Simulation summary

1. Al3In3SbAs5 in Cm: DFT-r2SCAN heat of formation -0.25 eV per atom
2. In6PSb5 in C222, at 1.5 GPa: DFT-r2SCAN softest optical mode frequency at q = 0 (negative if unstable) 37.84 1/cm
3. Zr4PdHg in P4/mmm: DFT-r2SCAN electronic density of states near the Fermi level (within about 0.2 eV) 0.737 states/eV per atom
4. TiNbMoGe in P4mm: DFT-r2SCAN calculated energy band gap 0.00 eV
5. SrHgF4 in P4/mmm, 1 + 1 superlattice: HLE17 (remark: doubtful) hole eff. mass (directional harmonic avg.) 2.530 m_0
6. Cs2K2Mg4SbAs3 in I4mm, +0.75% biaxial strain in the (001) plane: PET-OMAD-S (machine-learned potential) softest optical mode frequency at q = 0 (negative if unstable) 51.09 1/cm
7. Th2N2Se in P-3m1, +2% uniaxial strain along [1-100]: PET-OMat-S (machine-learned potential) elastic strain energy 3.469 meV atom⁻¹, uniaxial stress (+ tensile, − compressive) 2.767 GPa
8. PbHgSe2 in R3m: DD-r2SCANH calculated energy band gap 1.14 eV
9. ZrPtS3Te in P3m1, +0.5% biaxial strain in the (0001) plane: r2SCAN+rVV10+SOC calculated energy band gap 0.21 eV
10. Ba5SrSe2Te4 in C2/m: DFT-PBEsol compression modulus 35 GPa
11. Nb6TiPt in Pm-3: DFT-PBEsol average volume per atom 17.2 A^3/atom
12. CaYAgTe3 in Cmcm: DFT-r2SCAN softest optical mode frequency at q = 0 (negative if unstable) 38.30 1/cm